Computed values

Formula	Case	Method	Remark	Rice-Wang change in cleavage work per impurity atom (negative when embrittling), impurity at its minimum-energy site on either cleaved surface [eV]	Change in work of separation per area, solute in the most favourable surface site on either side of the fracture [J/m²]
W at the bcc-Mo Σ17 (530)[001] symmetric tilt grain boundary	one solute atom per 0.87 nm²	DFT (r2SCAN)	only its sign was checked against measurements	-0.02	0.00